Simulation summary

Calculations on TiRhSi (Pnma) (slab: large) with r2SCAN meta-GGA yield a *H$_2$O adsorption energy ΔE from r2SCAN of -1.01 eV, a *NH$_3$ adsorption energy ΔE from r2SCAN of -1.28 eV and a r2SCAN adsorption energy difference (H$_2$O minus NH$_3$) of 0.27 eV.

Calculations on B$_5$C$_2$N$_5$ (Pmma) with the study of doping limits (r2SCAN+rVV10, against HSE06's band edges) yield a p-type pinning energy relative to the VBM of -1.26 eV, an E$_C$ − E$_F$ at the n-type doping limit of -0.68 eV and a larger of the n-type and p-type doping limits of -0.68 eV.

With r2SCAN+rVV10, we obtain for Hg$_2$SiS$_4$(001) surface (I-42m) (remark: about 0.4 eV less on a face of like energy; the crystal distorts in a learned potential) a VBM depth below vacuum (semi-local functional) of 6.34 eV and an electron affinity at the semilocal level of 4.87 eV.

With r2SCAN+rVV10, we obtain for SnGe3(SeO3)8 (P-1) a computed bandgap of 4.70 eV.

With r2SCAN+U, we obtain for the (010) surface of CuWO4 (Cmmm) (on: anion) an adsorption energy of atomic hydrogen on a surface anion of -0.20 eV.

With a search for surface states (r2SCAN), we obtain for In2Si2O7 (P21/c) a computed total extent of surface states into the band gap of 0.59 eV, a computed extension of filled surface states into the gap from the valence band edge of 0.29 eV and a computed extension of empty surface states into the gap from the conduction band edge of 0.30 eV.

Calculations on Ti$_3$Hg$_4$B$_4$ (P-3m1) with r2SCAN+rVV10 yield a computed bandgap of 0.00 eV.

Calculations on K$_{31}$Ga$_{11}$Te$_{12}$ (P3) with r2SCAN meta-GGA yield a mass density of 2.54 g/cm3, an energy relative to competing phases of 46 meV per atom and a cohesive energy of 2.42 eV atom⁻¹.